Calculations on gaseous AsH(OiPr)2 (name: diisopropoxyarsine) with ωB97M-V//ωB97X-D3(BJ) yield an As 4p character of the vertically ionized orbital of 36 %, an O 2p character of the vertically ionized orbital of 34 %, an As 4s character of the vertically ionized orbital of 12 %, a H 1s character of the vertically ionized orbital of 10 % and a root-mean-square radius of the orbital emptied on vertical ionisation of 1.8 Å.